{"compound": "CaTl₂Si₂", "space_group": "P4mm", "system": "(110)-plane biaxial strain: -1%", "method": "SevenNet-0 (machine-learned potential)", "strain energy [meV/atom]": 0.999, "mean in-plane normal stress in the tension-positive convention [GPa]": -0.524}
{"compound": "GaAl₂P₂As", "space_group": "Imm2", "system": "strained +1.5% in shear between [001] and [100]", "method": "DFT-PBEsol", "strain energy [meV/atom]": 0.864, "shear stress τ [GPa]": 0.875}
{"compound": "hexagonal-diamond germanium", "space_group": "P6₃/mmc", "system": "(0001) plane strained biaxially by +1.5%, remaining dimensions unchanged", "method": "SevenNet-l3i5 (machine-learned potential)", "strain energy [meV/atom]": 4.114, "mean in-plane normal stress in the tension-positive convention [GPa]": 1.762}
{"compound": "AlGaNP", "space_group": "Pm", "system": "+2.25% shear strain between [001] and [100]", "method": "DFT-r2SCAN", "strain energy [meV/atom]": 1.400, "shear stress τ [GPa]": 1.290}